octafluorocyclobutane adsorbed on bare W(110), coverage 0.88 per nm², intact by r2SCAN+rVV10 => shortest non-bonded adsorbate F to surface W distance 3.20 Å